low quartz (SiO2), chromium at the silicon position (Cr_{Si}), spin-polarized, total moment 2 μB at charge state 0 and 3 μB at charge state -1; HSE; transition level above valence band (0/-1): 4.70 eV; transition level below conduction band (0/-1): 3.12 eV
bare Mo(110), reaction [C5H14NSi]* + GaMe3 → Me* + [C5H14NSi]GaMe2* (GaMe3 = trimethylgallium) at a full inhibitor layer of (dimethylamino)trimethylsilane (bound by SiMe3(NMe2) → SiC5H14N* + ½ H2; 2.0 per nm²), 1.54 nm² cell, gas at 10 Pa; transition-state theory on optB88-vdW//r²SCAN+rVV10 (remark: not checked against measurements; from a constrained structure, not a true saddle; with estimated vibrations); log10 of the rate constant of the reaction from the adsorbed state in s⁻¹ (250 °C): 4.6
SrRu2As2 (I4/mmm), r2SCAN structure; LAK; product ρλ of resistivity and mean free path (constant mean free path, along a): 21.9 ×10⁻¹⁶ Ω m²; product ρλ of resistivity and mean free path (constant mean free path, along c): 23.8 ×10⁻¹⁶ Ω m²; product ρλ of resistivity and mean free path (constant mean free path, from the conductivity's mean over directions): 22.5 ×10⁻¹⁶ Ω m²
the gas-phase dissociative ionization e⁻ + AsCl2(NHMe) → AsCl(NHMe) + Cl⁺ + 2 e⁻; ωB97M-V//ωB97X-D3(BJ) (remark: not checked against measurements); thermochemical threshold energy at 0 K: 16.32 eV